the rubidium sodium protactinium sulfide RbNaPaS<sub>3</sub> (space group P2<sub>1</sub>/m) was studied in r2SCAN+rVV10, where its energy separation between the spin-up and spin-down valence band maxima equals 2.02 eV and its energy separation between the spin-up and spin-down conduction band minima equals 0.26 eV.

C8H12CuN6O6 (space group P-1) was studied in r2SCAN+rVV10, where its energy separation between the spin-up and spin-down valence band maxima equals 0.35 eV and its energy separation between the spin-up and spin-down conduction band minima equals 0.11 eV.

Sr2CeCrO6 (space group P21/c) was studied in r2SCAN+U, where its energy separation between the spin-up and spin-down valence band maxima equals 0.71 eV and its energy separation between the spin-up and spin-down conduction band minima equals 1.14 eV.

Within r2SCAN+U+rVV10, MgMnBr6 (space group P-31m) is found to have an energy separation between the spin-up and spin-down valence band maxima of 0.04 eV and an energy separation between the spin-up and spin-down conduction band minima of 2.14 eV.

Within r²SCAN, Ce<sub>5</sub>Li<sub>5</sub>Si<sub>4</sub>N<sub>12</sub> (space group P-4b2) is found to have an energy separation between the spin-up and spin-down valence band maxima of 2.42 eV and an energy separation between the spin-up and spin-down conduction band minima of 0.24 eV.

Within r²SCAN, EuLi<sub>2</sub>GeO<sub>2</sub>S<sub>2</sub> (space group C2) is found to have an energy separation between the spin-up and spin-down valence band maxima of 2.97 eV and an energy separation between the spin-up and spin-down conduction band minima of 0.21 eV.

Hf<sub>2</sub>Ce<sub>2</sub>O<sub>5</sub>Se<sub>2</sub> (space group I4/mmm) was studied in r²SCAN, where its energy separation between the spin-up and spin-down valence band maxima equals 1.52 eV and its energy separation between the spin-up and spin-down conduction band minima equals 0.17 eV.

C<sub>28</sub>H<sub>26</sub>N<sub>4</sub>NiO<sub>10</sub> (space group P-1) was studied in r2SCAN+rVV10, where its energy separation between the spin-up and spin-down valence band maxima equals 0.53 eV and its energy separation between the spin-up and spin-down conduction band minima equals 0.01 eV.